First-principles data

* MoSi5C6 (space group P3m1), neutral Si vacancy (site 1 of 5), 48-atom cell: SCAN+rVV10 DOS within ~0.4 eV of EF 0.189 states/eV per atom
* Zr3N2 (space group No. 167): LDA DOS within ~0.4 eV of EF 0.494 states/eV per atom
* ScIn5Sb2Te4 (space group P1): r²SCAN DOS within ~0.4 eV of EF 0.376 states/eV per atom, ΔH_mix relative to Sc3SbTe2 (C2/c) and In3SbTe2 (C2/c) 18.66 meV atom⁻¹
* TiRhCuAl (space group F-43m), neutral Cu vacancy, 32-atom cell: HSE06 DOS within ~0.4 eV of EF 0.583 states/eV per atom
* ordered PtSe1.6Te0.4 (space group No. 2): rev-vdW-DF2 DOS within ~0.4 eV of EF 0.303 states/eV per atom
* Sr2Ir3PtGa4 (space group No. 115), point defect Pt_i^0, 30-atom supercell: PBEsol DOS within ~0.4 eV of EF 0.374 states/eV per atom
* Sc9Al3O2 (space group No. 164), point defect Zn_Al (site 1 of 2), 1 of 6 replaced: vdW-DF3-opt2 DOS within ~0.4 eV of EF 0.851 states/eV per atom
* ordered CoNi3Si0.5Ge1.5 (space group No. 6), point defect Si_Co^0 (next to 3 Ge, 8 Ni and 2 Si), 24-atom supercell: optB88-vdW DOS within ~0.4 eV of EF 0.476 states/eV per atom
* RuCo2Al3 (space group No. 123): PBEsol DOS within ~0.4 eV of EF 0.519 states/eV per atom
* Co2WSi2 (space group I4/mmm), Mo substituting for W, 1 in 5: BEEF-vdW DOS within ~0.4 eV of EF 0.729 states/eV per atom
* Zr3Ta3Al2C4 (space group No. 156): HSE06 DOS within ~0.4 eV of EF 0.269 states/eV per atom
* ordered Ba2.5Sr2.5Mg (space group No. 12): HSE06 DOS within ~0.4 eV of EF 1.175 states/eV per atom
* HfCo6As4 (space group P-6m2), neutral O interstitial, 33-atom cell: LDA DOS within ~0.4 eV of EF 0.718 states/eV per atom
* Sc8Ir2CuAu3In2 (space group No. 6): vdW-DF2 DOS within ~0.4 eV of EF 0.710 states/eV per atom
* YbAgO2 (space group No. 166), point defect V_Yb^0, 28-atom supercell: rMS-RPBEl DOS within ~0.4 eV of EF 0.599 states/eV per atom
* La2RhNiB2N2 (space group No. 115), point defect Al_B, doped with 12.5% aluminum: BEEF-vdW DOS within ~0.4 eV of EF 0.353 states/eV per atom
* Ti6PtGe2 (space group No. 189), point defect V_Ge^0, 27-atom supercell: r²SCAN DOS within ~0.4 eV of EF 1.040 states/eV per atom
* Pt4Zn3Ga (space group No. 12), point defect Tl_Ga, 1 of 4 replaced: HSE03 DOS within ~0.4 eV of EF 0.188 states/eV per atom
* CrRh3 (space group Pm-3m), Ti substituting for Cr, 1 in 8: r²SCAN DOS within ~0.4 eV of EF 0.965 states/eV per atom, spin polarization P close to the Fermi level 23.71 %, total spin magnetic moment of the cell 12.26 μ_B, largest atomic spin magnetic moment 2.949 μ_B
* Co2Al3 (space group No. 139): HSE06 DOS within ~0.4 eV of EF 0.216 states/eV per atom, spin polarization P close to the Fermi level 22.37 %, largest atomic spin magnetic moment 0.988 μ_B
* Ti3AlN2 (space group P63/mmc), Mn substituting for Ti (6-fold site), 1 in 24: PBEsol DOS within ~0.4 eV of EF 0.469 states/eV per atom, spin polarization P close to the Fermi level 3.12 %, total spin magnetic moment of the cell 2.348 μ_B, largest atomic spin magnetic moment 2.654 μ_B
* MoAs2 (space group No. 12), point defect Ca_Mo, 1 of 12 replaced: PBEsol DOS within ~0.4 eV of EF 0.389 states/eV per atom
* ordered Hf0.5Zr0.5Sb0.5As0.5 (space group No. 164), point defect Si_As (next to 6 Zr), 1 of 8 replaced: PBEsol DOS within ~0.4 eV of EF 0.334 states/eV per atom
* Ir7Ga (space group No. 225): LDA DOS within ~0.4 eV of EF 0.807 states/eV per atom
* Y3Ag2Ga (space group C2/m): r²SCAN DOS within ~0.4 eV of EF 0.750 states/eV per atom, Hill-averaged shear modulus GH 30.62 GPa, polycrystalline Young's modulus (Hill) 80.44 GPa, ν (Hill average) 0.314, longitudinal sound velocity vl (polycrystalline) 4.168 km s⁻¹, transverse sound velocity vt of the polycrystalline aggregate 2.172 km s⁻¹
* YRh4Si2 (space group No. 136), point defect Ga_Si, 1 of 8 replaced: optB88-vdW DOS within ~0.4 eV of EF 0.672 states/eV per atom
* Ti3AsN (space group No. 63): PBEsol DOS within ~0.4 eV of EF 0.532 states/eV per atom
* Fe6GaGe (space group P-6m2), neutral Fe vacancy (site 1 of 2), 24-atom cell: HISS (remark: doubtful: the cells may be in different spin or electronic states, so their differences needn't come from the stated change) DOS within ~0.4 eV of EF 0.275 states/eV per atom, spin polarization P close to the Fermi level -15.44 %, total spin magnetic moment of the cell 47.31 μ_B, largest atomic spin magnetic moment 3.079 μ_B
* Ba6IrO2 (space group No. 12), point defect Ca_Ba (next to 3 O), 1 of 18 replaced: r2SCAN+SOC DOS within ~0.4 eV of EF 0.654 states/eV per atom
* Pt6Al7InSi (space group No. 1): r²SCAN DOS within ~0.4 eV of EF 0.178 states/eV per atom, Hill-averaged shear modulus GH 77.39 GPa, polycrystalline Young's modulus (Hill) 200.9 GPa, ΔH_mix relative to Pt6In8Si (R-3) and Pt6Al8Si (R-3) 20.11 meV atom⁻¹, ν (Hill average) 0.298, longitudinal sound velocity vl (polycrystalline) 5.130 km s⁻¹
* Hf3PtCu2Zn3 (space group No. 189): AM05 DOS within ~0.4 eV of EF 0.725 states/eV per atom
* CoCr2SSe3 (space group P1), neutral Se vacancy (site 2 of 3), 28-atom cell: PBEsol (remark: doubtful) DOS within ~0.4 eV of EF 0.796 states/eV per atom, total spin magnetic moment of the cell 0.018 μ_B, largest atomic spin magnetic moment 1.817 μ_B